Q: What does PBEsol ΔSCF on r²SCAN+rVV10 geometries give for an O atom (bonded to C and Si, and to Hf of the surface) of intact adsorbed (3-aminopropyl)triethoxysilane on hydroxylated monoclinic HfO2(-111), with 2.3 terminal OH and 2.3 bridging OH per nm² (coverage 0.76 per nm²) (remark: not checked against measurements; partly dissociated, with a bond stretched by over 18%; a bond of the surface opens)?
A: The core-level O 1s binding-energy shift (relative to O bonded to C and Si in gaseous APTES) is -0.93 eV.

Q: What does r²SCAN ΔSCF give for the hydrogen interstitial neighboring an oxygen self-interstitial (H_i–O_i) in m-ZrO2 (charge -1, atom: O with 1 H at 0.97 Å, 3 Zr at 2.19 to 2.38 Å and 6 O at 2.32 to 2.65 Å, part of the defect) (remark: such values missed their lab check)?
A: The ΔEB(O 1s) relative to the perfect-crystal O site average is 0.84 eV, the initial-state contribution to the O 1s core-level shift relative to the average over O sites in the perfect crystal is 0.23 eV and the final-state relaxation contribution to the O 1s BE shift from the perfect-lattice O site average is 0.61 eV.

Task: estimate the PBEsol ΔSCF on r²SCAN geometries result for substitutional magnesium on the zinc site neighboring an oxygen self-interstitial (Mg_Zn–O_i) in ZnGaInO4 in P2/m, monoclinic (Ga and Zn ordered in rows, charge -2, atom: O with 1 Ga at 1.87 Å, 2 Zn at 1.96 to 2.16 Å, 1 Mg at 2.14 Å and 1 O at 2.39 Å, part of the defect) (remark: such values missed their lab check).
Answer: ΔEB(O 1s) relative to the perfect-crystal O site average -2.01 eV

Task: estimate the HSE06 ΔSCF on r²SCAN+rVV10 geometries result for an O atom (in C4H11O3Si; bonded to H and Si; accepting an H bond from O) of the adsorbed product of the step O-Si(OEt)3* + H2O → O-Si(OH)(OEt)2* + EtOH (earlier: Si(OEt)4 binds at O-H and loses OEt as EtOH) on α-cristobalite SiO2(101) surface with 4.9 single silanol groups per nm² (coverage 0.61 × 10¹⁴ cm⁻²) (remark: not checked against measurements; the product may have lower forms).
Answer: EB(O 1s) − EB(O 1s of O bonded to 2 H in gas-phase H2O) -1.07 eV

Task: estimate the r²SCAN ΔSCF on r²SCAN+rVV10 geometries result for an O atom (bonded to C, and to 2 Mo of the surface; one of 2 alike) of intact adsorbed tricarbonyl(2,3-dimethylbutadiene)ruthenium on uncovered (110) face of molybdenum (coverage 0.89 × 10¹⁴ cm⁻²) (remark: not checked against measurements; at best metastable, as a reacted form is lower).
Answer: O 1s CLS after adding the surface's pre-adsorption work function (ref. O bonded to C in Ru(dmbd)(CO)3 gas) -3.19 eV, initial-state part of the O 1s shift (relative to O bonded to C in gaseous Ru(dmbd)(CO)3, after adding the adsorbate-free surface's work function) -0.13 eV and final-state (screening) part of the O 1s shift (relative to O bonded to C in gaseous Ru(dmbd)(CO)3, after adding the adsorbate-free surface's work function) -3.06 eV

Task: estimate the r²SCAN ΔSCF on HSE06 geometries result for an O atom (bonded to 2 Si at 1.61 to 1.67 Å with an angle of 139°; 3.3 Å from the defect's centre; 0.7 Å into the amorphous SiO2 from the Si/SiO2 interface at the channel's upper face) at a Si dangling bond (backed by three Si, a centre of the Pb family) (charge 0; spin moment 1 μB; 0.8 Å into the Si from the Si/SiO2 interface at the channel's upper face) in a stack of HfO2/SiO2 on Si(110) (remark: atoms' shifts narrowly missed their lab check; one small model of the interface; the mean of any spin-split line).
Answer: O 1s core-level shift (CLS) referenced to the same atom in the defect-free cell -0.01 eV

Q: What does LAK ΔSCF on r²SCAN geometries give for an O atom (neighbours Ga at 1.87 Å (which has 4 O), In at 2.21 Å (5 O), In at 2.34 Å (5 O), In at 2.52 Å (6 O); 2.53 Å from the defect) at an O vacancy holding one H (charge +1; as H on metal; the missing O was bonded to 2 In, 1 Ga and 1 Zn; nearest metals Zn at 2.0 Å, In at 2.1 Å, Ga at 2.3 Å, In at 2.5 Å and Zn at 3.2 Å) in a-In–Ga–Zn–O with cation ratio In:Ga:Zn = 3:1:2 (remark: not checked against measurements; a learned potential made the glass; without the cell's charged background, about 0.2 eV higher per unit of positive charge)?
A: The ΔBE(O 1s) relative to the O mean in the defect-free film is 0.44 eV.

Task: estimate the PBEsol ΔSCF on r²SCAN+rVV10 geometries result for an O atom (in C2H6GaO; bonded to H and Ga, and to Zn of the surface) of the adsorbed product of the step O-GaEt2* + H2O → O-GaEt(OH)* + C2H6 (earlier: GaEt3 binds at O-H and loses Et as C2H6) on (0001)-oriented wurtzite-phase ZnO, surface-hydroxylated to 5.6 bridging OH groups/nm² (coverage 0.92 × 10¹⁴ cm⁻²) (remark: not checked against measurements; the slab has an unscreened polarization field; the product may have lower forms).
Answer: EB(O 1s) − EB(O 1s of O bonded to 2 H in gas-phase H2O) -4.90 eV

Task: estimate the PBEsol ΔSCF on r²SCAN geometries result for the hydrogen interstitial (H_i) in MgO in Fm-3m, cubic (charge -1, atom: O with 6 Mg at 1.97 to 2.24 Å, 2.1 Å from the defect) (remark: such values missed their lab check).
Answer: O 1s core-level shift (CLS) referenced to the ideal bulk crystal -1.22 eV

Task: estimate the HSE06 ΔSCF result for an O atom (bonded to 3 Al at 1.76 to 1.83 Å; 2.4 Å from the defect's centre; 3.8 Å into the amorphous Al2O3 from the interface) at an O vacancy (charge +2; 3.1 Å into the amorphous Al2O3 from the interface) in a stack of amorphous Al2O3 capped with amorphous ZrO2 (remark: atoms' shifts narrowly missed their lab check; one small model of the interface; includes a wider rearrangement of the stack; atoms move off their sites; the defect has rebonded away from its first site; includes this model's interface dipole).
Answer: O 1s core-electron binding energy shift (ΔCEBE), zeroed at the interior average of the amorphous ZrO2 film without the defect 1.92 eV

Q: What does PBEsol ΔSCF on HSE06 geometries give for an O atom (bonded to 2 Si at 1.62 Å with an angle of 132°; 3.8 Å from the defect's centre; 3.0 Å into the amorphous SiO2 from the interface) at a Si dangling bond (backed by three Si, a model of the Pb1 centre) with added Cl (charge 0; at the interface) in a stack of SiO2/Si(001) interface (remark: atoms' shifts narrowly missed their lab check; one small model of the interface)?
A: The O 1s core-level shift (CLS) referenced to the same atom in the defect-free cell is -0.14 eV, the contribution of initial-state effects to the oxygen 1s XPS shift compared with the same atom without the defect is -0.10 eV and the core-hole screening contribution to the O 1s shift with respect to the same atom in the absence of the defect is -0.04 eV.

Q: What does PBEsol ΔSCF on r²SCAN geometries give for an O atom (bonded to 3 Hf at 2.04 to 2.16 Å; 4.8 Å into the amorphous HfO2 from the electrode's outer plane) in a stack of amorphous HfO2 between Pt(111) electrodes (remark: atoms' shifts narrowly missed their lab check; one small model of the interface; the stack has a lower, rebuilt form; the shift's zero is unsure by a few tenths of an eV)?
A: The ΔEB(O 1s) relative to the a-HfO2 average taken 3–5.5 Å from the metal electrode is 0.24 eV, the O 1s ΔBE (initial state only, vs. the a-HfO2 average taken 3–5.5 Å from the metal) is 0.22 eV and the ΔBE(O 1s) from final-state screening (vs. a-HfO2 average at 3–5.5 Å from the metal) is 0.02 eV.

Task: estimate the HSE06 ΔSCF result for an O atom (bonded to 1 Si at 1.65 Å, 1 Ga at 1.96 Å and 1 Zn at 2.03 Å; 0.5 Å into the amorphous InGaZnO4 from the interface) in a stack of amorphous SiO2 on amorphous InGaZnO4 (remark: atoms' shifts narrowly missed their lab check; one small model of the interface).
Answer: oxygen 1s binding energy minus its average over the interior of the amorphous InGaZnO4 layer 1.32 eV

Q: What does r²SCAN ΔSCF give for an O atom (neighbours Ga at 1.82 Å (which has 4 O), Zn at 2.01 Å (5 O), In at 2.03 Å (5 O)) in a-In–Ga–Zn–O with cation ratio In:Ga:Zn = 4:2:3 (pristine, quenched model 4) (remark: not checked against measurements; a learned potential made the glass)?
A: The ΔBE(O 1s) relative to the O mean in the defect-free film is 0.04 eV.

Task: estimate the r²SCAN ΔSCF result for an O atom (of a hydroxyl; neighbours Zn at 2.03 Å (which has 4 O), Zn at 2.12 Å (4 O), Zn at 2.13 Å (4 O); H at 0.972 Å; 0.97 Å from the defect) at interstitial H (charge +1; as a hydroxyl; nearest metals Zn at 2.5 Å, Zn at 2.5 Å, Zn at 2.5 Å, Zn at 2.9 Å and Ga at 2.9 Å) in amorphous Ga-Zn oxide (Ga:Zn = 1:2) (remark: a learned potential made the glass; without the cell's charged background, about 0.2 eV higher per unit of positive charge).
Answer: ΔBE(O 1s) relative to the O mean in the defect-free film 1.64 eV

Q: What does r²SCAN ΔSCF give for a hydroxyl's O at interstitial H (charge +1) in a-In–Ga–Zn–O with cation ratio In:Ga:Zn = 3:1:1 (remark: a learned potential made the glass; without the cell's charged background, about 0.2 eV higher per unit of positive charge; some sites include a lasting rearrangement of the glass)?
A: The O 1s BE shift vs. the defect-free film's O mean (average of 16 sites) is 1.61 eV, the minimum ΔEB(O 1s) over 16 sites, referenced to the mean for O in the defect-free film is 0.62 eV and the highest of 16 site-resolved oxygen 1s binding-energy shifts, with the oxygen mean in the defect-free film taken as zero is 2.04 eV.

Q: What does PBEsol ΔSCF on r²SCAN+rVV10 geometries give for an O atom (in a molecule with no bond to the surface; bonded to C; accepting 2 H bonds from O) of intact adsorbed acetylacetone (enol) on hydroxylated α-Al2O3(0001), with 15.3 bridging OH per nm² (coverage 0.73 per nm²) (remark: not checked against measurements; less sure, as electrons probably drifted into a level that the hole pulls down)?
A: The O 1s binding energy minus that of O bonded to C in gaseous acetylacetone is -0.84 eV.

Task: estimate the PBEsol ΔSCF on HSE06 geometries result for an O atom (bonded to 2 Zr at 2.05 to 2.37 Å and 2 Hf at 2.17 to 2.30 Å; 5.6 Å into the amorphous Hf0.5Zr0.5O2 from the interface) in a stack of amorphous SiO2 capped with amorphous Hf0.5Zr0.5O2 (remark: atoms' shifts narrowly missed their lab check; one small model of the interface).
Answer: oxygen 1s binding energy minus its average over the interior of the amorphous Hf0.5Zr0.5O2 layer -0.01 eV, initial-state contribution to the O 1s core-level shift relative to the mean line inside the amorphous Hf0.5Zr0.5O2 0.02 eV and final-state term of ΔEB(O 1s) relative to the mean line inside the a-Hf0.5Zr0.5O2 -0.03 eV

Q: What does HSE06 ΔSCF on r²SCAN geometries give for an O atom (neighbours Ga at 1.89 Å (which has 4 O), Ga at 1.98 Å (4 O), Ga at 1.98 Å (4 O), In at 2.57 Å (5 O); 2.51 Å from the defect) at an O vacancy (charge +2; the missing O was bonded to 2 In and 1 Ga; nearest metals Ga at 2.2 Å, In at 2.5 Å, In at 2.6 Å, Ga at 3.1 Å and In at 3.4 Å) in amorphous In-Ga-Zn oxide (In:Ga:Zn = 1:4:1) (remark: not checked against measurements; a learned potential made the glass; without the cell's charged background, about 0.2 eV higher per unit of positive charge)?
A: The ΔBE(O 1s) relative to the O mean in the defect-free film is 1.28 eV.

Task: estimate the r²SCAN ΔSCF on HSE06 geometries result for an O atom (bonded to 1 Si at 1.63 Å and 1 Sn at 1.94 Å with an angle of 114°; at the interface) in a stack of amorphous SiO2 on rutile SnO2(101) (remark: atoms' shifts narrowly missed their lab check; one small model of the interface).
Answer: core-level O 1s binding-energy shift (relative to the mean line inside the rutile SnO2) 0.94 eV

Q: What does r²SCAN ΔSCF give for an O atom (neighbours In at 2.16 Å (which has 5 O), In at 2.16 Å (6 O), In at 2.19 Å (5 O), In at 2.29 Å (5 O)) in a-In–Ga–Zn–O with cation ratio In:Ga:Zn = 10:1:1 (pristine, quenched model 3) (remark: not checked against measurements; a learned potential made the glass)?
A: The ΔBE(O 1s) relative to the O mean in the defect-free film is -0.04 eV.

Task: estimate the HSE06 ΔSCF on r²SCAN geometries result for an O atom (neighbours Ga at 1.80 Å (which has 4 O), Ga at 1.88 Å (4 O), In at 2.13 Å (5 O); 1.42 Å from the defect) at an O vacancy (charge +2; the missing O was bonded to 1 In and 2 Ga; nearest metals Ga at 1.7 Å, Ga at 1.9 Å, In at 2.2 Å, In at 3.2 Å and Ga at 3.5 Å) in indium gallium oxide (amorphous, 1 In per 2 Ga) (remark: not checked against measurements; a learned potential made the glass; without the cell's charged background, about 0.2 eV higher per unit of positive charge).
Answer: ΔBE(O 1s) relative to the O mean in the defect-free film 0.56 eV

Task: estimate the r²SCAN ΔSCF on HSE06 geometries result for an O atom (bonded to 1 C at 1.48 Å and 1 Si at 1.69 Å with an angle of 120°; 5.1 Å from the defect's centre; 0.6 Å into the amorphous SiO2 from the interface at the C face (000-1) of 4H-SiC) at an O vacancy (charge 0; 1.7 Å into the amorphous SiO2 from the interface at the C face (000-1) of 4H-SiC) in a stack of SiO2/4H-SiC structure with polar interfaces (remark: atoms' shifts narrowly missed their lab check; one small model of the interface).
Answer: O 1s core-electron binding energy shift (ΔCEBE), zeroed at the interior average of the amorphous SiO2 film without the defect -0.60 eV

Q: What does RPBE ΔSCF on r²SCAN+rVV10 geometries give for an O atom (bonded to Mo) of intact adsorbed MoO2Cl2 on uncovered (111) face of copper (coverage 1.14 × 10¹⁴ cm⁻²) (remark: not checked against measurements; partly dissociated, with a bond stretched by over 18%; at best metastable, as a reacted form is lower)?
A: The O 1s core-electron binding energy shift (ΔCEBE) relative to O bound to Mo in an isolated MoO2Cl2 molecule once the adsorbate-free substrate's work function is added is -3.78 eV.

Task: estimate the HSE06 ΔSCF result for an O atom (bonded to 2 Si at 1.59 to 1.79 Å with an angle of 134°; 2.3 Å from the defect's centre; 4.1 Å into the amorphous SiO2 from the interface) at interstitial H (charge -1; 5.2 Å into the amorphous SiO2 from the interface) in a stack of m-HfO2(001) on a-SiO2 (remark: atoms' shifts narrowly missed their lab check; one small model of the interface).
Answer: O 1s core-level shift (CLS) referenced to the same atom in the defect-free cell -2.66 eV

Task: estimate the r²SCAN ΔSCF result for an O atom (bonded to 2 Ti at 2.12 to 2.32 Å and 2 Zr at 2.13 to 2.17 Å; 2.9 Å from the defect's centre; 1.6 Å into the orthorhombic Hf0.5Zr0.5O2 from the electrode's outer plane that the polarization points towards) at Al on Ti's site (in the electrode's outer plane that the polarization points towards) in a stack of Hf0.5Zr0.5O2 (orthorhombic) between TiN(111) contacts (remark: atoms' shifts narrowly missed their lab check; one small model of the interface; includes a wider rearrangement of the stack; atoms move off their sites; the stack's own moments are left out).
Answer: O 1s core-level shift (CLS) referenced to the same atom in the defect-free cell -0.35 eV

Task: estimate the HSE06 ΔSCF result for an O atom (bonded to 3 Al at 1.76 to 2.04 Å; 1.5 Å into the amorphous Al2O3 from the interface) in a stack of Al2O3/Ge(001) interface (remark: atoms' shifts narrowly missed their lab check; one small model of the interface).
Answer: oxygen 1s binding energy minus its average over the interior of the amorphous Al2O3 layer -0.95 eV

Task: estimate the r²SCAN ΔSCF result for substitutional oxygen on the nitrogen site neighboring the oxygen interstitial (O_N–O_i) in β-Si3N4 (charge -3, on the N site with 3 Si at 1.73 to 1.74 Å, atom: O with 2 Si at 1.73 to 1.76 Å, part of the defect) (remark: such values missed their lab check).
Answer: O 1s binding energy minus that of oxygen substituting for nitrogen in charge state +1 -6.53 eV, initial-state contribution to the O 1s core-level shift relative to substitutional O on the N site in charge state +1 -6.37 eV and core-hole screening contribution to the O 1s binding-energy shift with respect to substitutional O_N with charge +1 -0.16 eV

Task: estimate the PBEsol ΔSCF on r²SCAN geometries result for substitutional phosphorus on the silicon site (P_Si) in ZrSiO4 in I4_1/amd, tetragonal (charge +1, atom: O with 1 P at 1.54 Å and 2 Zr at 2.23 to 2.36 Å, 1.5 Å from the defect) (remark: such values missed their lab check).
Answer: O 1s core-level shift (CLS) referenced to the ideal bulk crystal 1.29 eV

Q: What does LAK ΔSCF on r²SCAN geometries give for an O atom (of a hydroxyl; neighbours Zn at 1.99 Å (which has 4 O), In at 2.16 Å (6 O), In at 2.51 Å (6 O); H at 0.971 Å; 0.97 Å from the defect) at interstitial H (charge +1; as a hydroxyl; nearest metals Zn at 2.3 Å, In at 2.5 Å, Zn at 2.6 Å, In at 2.6 Å and In at 2.8 Å) in amorphous In-Ga-Zn oxide (In:Ga:Zn = 2:2:1) (remark: a learned potential made the glass; without the cell's charged background, about 0.2 eV higher per unit of positive charge)?
A: The ΔBE(O 1s) relative to the O mean in the defect-free film is 1.41 eV.

Task: estimate the HSE06 ΔSCF on r²SCAN geometries result for substitutional aluminum on the zirconium site neighboring the hydrogen interstitial (Al_Zr–H_i) in ordered Hf0.5Zr0.5O2 in Pc, monoclinic (polar orthorhombic phase, Hf and Zr in alternate (001) planes, charge 0, atom: O with 2 Hf at 2.04 to 2.15 Å and 1 Zr at 2.05 Å, 1.8 Å from the defect) (remark: such values missed their lab check).
Answer: O 1s core-level shift relative to the same site in the perfect crystal -0.46 eV and ΔEB(O 1s) relative to the perfect-crystal O site average -0.23 eV

Q: What does PBEsol ΔSCF on HSE06 geometries give for an O atom (bonded to 1 Al at 1.80 Å, 1 Ga at 1.87 Å and 1 In at 2.20 Å; 0.2 Å into the amorphous Al2O3 from the interface) in a stack of amorphous In3GaZn2O8 capped with amorphous Al2O3 (remark: atoms' shifts narrowly missed their lab check; one small model of the interface; includes this model's interface dipole)?
A: The oxygen 1s binding energy minus its average over the interior of the amorphous In3GaZn2O8 layer is 0.73 eV, the initial-state contribution to the O 1s core-level shift relative to the mean line inside the amorphous In3GaZn2O8 is 0.10 eV and the final-state term of ΔEB(O 1s) relative to the mean line inside the a-In3GaZn2O8 is 0.63 eV.